Calculated properties

Task: estimate the HSE06 result for Sc on Ga's site next to a vacancy of N in wurtzite GaN in P63mc (net spin 1 μB at charge +2 and 0 μB at charge +1) (remark: such barriers missed their lab check, and real ones can be far lower).
Answer: classical activation energy for electron capture at charge +2, from the CC diagram 1.13 eV, Eb (Marcus), electron capture, q = +2 1.22 eV, ΔEb for hole capture, q = +1 (classical, from potential energy curves along the configuration coordinate) 0.06 eV and hole capture barrier from Marcus theory (initial charge state +1) 0.06 eV

Q: What does r2SCAN give for interstitial Cu in α-quartz SiO2 in P3221 (net spin 1 μB at charge 0 and 0 μB at charge -1, in a metastable form at charge -1) (remark: one charge is never the lowest (negative U); such barriers missed their lab check, and real ones can be far lower)?
A: The classical activation energy for electron capture at charge 0, from the CC diagram is 0.02 eV, the Eb (Marcus), electron capture, q = 0 is 0.02 eV and the hole capture barrier from Marcus theory (initial charge state -1) is 2.11 eV.

Task: estimate the HISS result for the Ag_Si defect in β-trisilicon tetranitride in P6₃/m (net spin 4 μB at charge +1 and 3 μB at charge 0) (remark: the spin is unsure; a real capture probably passes through an excited state; such barriers missed their lab check, and real ones can be far lower).
Answer: ΔEb for hole capture, q = 0 (classical, from potential energy curves along the configuration coordinate) 0.00 eV and hole capture barrier from Marcus theory (initial charge state 0) 0.00 eV

Task: estimate the HISS result for the Ga_P defect in zinc blende indium(III) phosphide (net spin 1 μB at charge -1 and 0 μB at charge -2) (remark: such barriers missed their lab check, and real ones can be far lower).
Answer: classical activation energy for electron capture at charge -1, from the CC diagram 0.01 eV, Eb (Marcus), electron capture, q = -1 0.02 eV and hole capture barrier from Marcus theory (initial charge state -2) 0.79 eV

Q: What does HISS give for the Si_Zr defect in monoclinic zirconium oxide in P2₁/c (net spin 1 μB at charge +1 and 0 μB at charge 0, in a metastable form at charge 0) (remark: it has rearranged away from the named sites; such barriers missed their lab check, and real ones can be far lower)?
A: The classical activation energy for electron capture at charge +1, from the CC diagram is 1.52 eV and the Eb (Marcus), electron capture, q = +1 is 1.31 eV.

Q: What does HSE06 give for the C_O defect in monoclinic hafnium dioxide (on the O site with 4 Hf neighbours at a mean 2.20 Å, net spin 1 μB at charge +1 and 0 μB at charge 0, in a metastable form at charge +1) (remark: one charge is never the lowest (negative U); the host also self-traps holes; such barriers missed their lab check, and real ones can be far lower)?
A: The ΔEb for hole capture, q = 0 (classical, from potential energy curves along the configuration coordinate) is 0.61 eV and the hole capture barrier from Marcus theory (initial charge state 0) is 0.56 eV.

Task: estimate the HISS result for interstitial Fe in zinc-blende SiGe in F-43m (an ordered alloy, net spin 3 μB at charge +1 and 2 μB at charge 0) (remark: such barriers missed their lab check, and real ones can be far lower).
Answer: classical activation energy for electron capture at charge +1, from the CC diagram 0.02 eV, Eb (Marcus), electron capture, q = +1 0.02 eV and hole capture barrier from Marcus theory (initial charge state 0) 1.63 eV

Task: estimate the DD-r2SCAN result for a nearest-neighbor Li_Zn–V_O pair in indium gallium zinc oxide in P2/m (with its cations ordered, on the O site with 3 In + 1 Zn neighbours at a mean 2.12 Å, net spin 1 μB at charge 0 and 0 μB at charge -1) (remark: one charge is never the lowest (negative U); such barriers missed their lab check, and real ones can be far lower).
Answer: classical activation energy for electron capture at charge 0, from the CC diagram 0.03 eV, Eb (Marcus), electron capture, q = 0 0.04 eV, ΔEb for hole capture, q = -1 (classical, from potential energy curves along the configuration coordinate) 1.65 eV and hole capture barrier from Marcus theory (initial charge state -1) 1.73 eV

Task: estimate the HSE06 result for the Mn_Si defect in 4H-carborundum (on the hexagonal site of Si, net spin 2 μB at charge +1 and 3 μB at charge 0) (remark: from an extrapolated curve; such barriers missed their lab check, and real ones can be far lower).
Answer: classical activation energy for electron capture at charge +1, from the CC diagram 1.76 eV

Task: estimate the HSE06 result for the Ag_Si defect in diamond cubic elemental silicon in Fd3̄m (net spin 2 μB at charge +1 and 1 μB at charge 0) (remark: the spin is unsure; the carrier changes its orbital on the way; from an extrapolated curve; such barriers missed their lab check, and real ones can be far lower).
Answer: classical activation energy for electron capture at charge +1, from the CC diagram 1.62 eV

Q: What does DD-r2SCAN give for the V_In defect in c-indium sesquioxide (on the In site with 6 O neighbours at a mean 2.19 Å, net spin 0 μB at charge -1 and 1 μB at charge -2, in a metastable form at charge -1) (remark: one charge is never the lowest (negative U); a lower electronic state was found; the carrier changes its orbital on the way; the host also self-traps holes; such barriers missed their lab check, and real ones can be far lower)?
A: The ΔEb for hole capture, q = -2 (classical, from potential energy curves along the configuration coordinate) is 0.10 eV and the hole capture barrier from Marcus theory (initial charge state -2) is 0.11 eV.

Q: What does HSE06 give for the Cr_Ga defect in β-gallia in C2/m (on the Ga site with 6 O neighbours at a mean 2.00 Å, net spin 2 μB at charge +1 and 3 μB at charge 0) (remark: the host also self-traps holes; such barriers missed their lab check, and real ones can be far lower)?
A: The ΔEb for hole capture, q = 0 (classical, from potential energy curves along the configuration coordinate) is 0.03 eV and the hole capture barrier from Marcus theory (initial charge state 0) is 0.02 eV.

Q: What does HSE06 give for a nearest-neighbor Bi_Ge–V_Ge pair in diamond-cubic germanium (net spin 1 μB at charge -2 and 0 μB at charge -3) (remark: depends on the cell's size; such barriers missed their lab check, and real ones can be far lower)?
A: The classical activation energy for electron capture at charge -2, from the CC diagram is 0.08 eV, the Eb (Marcus), electron capture, q = -2 is 0.16 eV and the hole capture barrier from Marcus theory (initial charge state -3) is 1.56 eV.

Q: What does HISS give for the P_Si defect in hafnon (hafnium orthosilicate) (net spin 1 μB at charge -2 and 0 μB at charge -3) (remark: one charge is never the lowest (negative U); it has rearranged away from the named sites; one vibration describes it poorly; such barriers missed their lab check, and real ones can be far lower)?
A: The classical activation energy for electron capture at charge -2, from the CC diagram is 0.33 eV, the Eb (Marcus), electron capture, q = -2 is 0.05 eV and the hole capture barrier from Marcus theory (initial charge state -3) is 2.00 eV.

Q: What does HISS give for the Ga_C defect in cubic diamond (carbon) (net spin 1 μB at charge 0 and 0 μB at charge -1) (remark: from an extrapolated curve; such barriers missed their lab check, and real ones can be far lower)?
A: The ΔEb for hole capture, q = -1 (classical, from potential energy curves along the configuration coordinate) is 1.08 eV.

Q: What does HISS give for the Pt_Hf defect in ordered Hf₀.₅Zr₀.₅O₂ in Pc (net spin 0 μB at charge 0 and 1 μB at charge -1) (remark: from an extrapolated curve; such barriers missed their lab check, and real ones can be far lower)?
A: The classical activation energy for electron capture at charge 0, from the CC diagram is 0.19 eV.

Q: What does HSE06 give for Ni on Al's site in wurtzite AlN in P63mc (net spin 2 μB at charge -1 and 1 μB at charge -2) (remark: such barriers missed their lab check, and real ones can be far lower)?
A: The classical activation energy for electron capture at charge -1, from the CC diagram is 0.02 eV and the Eb (Marcus), electron capture, q = -1 is 0.01 eV.

Q: What does HISS give for the V_Zn defect in B4 zinc(II) oxide (net spin 1 μB at charge -1 and 0 μB at charge -2) (remark: from an extrapolated curve; such barriers missed their lab check, and real ones can be far lower)?
A: The ΔEb for hole capture, q = -2 (classical, from potential energy curves along the configuration coordinate) is 0.19 eV.

Q: What does r2SCAN give for a vacancy of O in hexagonal La2O3 in P-3m1 (on the O site with 6 La neighbours at a mean 2.73 Å, net spin 0 μB at charge +2 and 1 μB at charge +1, in a metastable form at charge +2) (remark: such barriers missed their lab check, and real ones can be far lower)?
A: The classical activation energy for electron capture at charge +2, from the CC diagram is 0.19 eV and the Eb (Marcus), electron capture, q = +2 is 0.27 eV.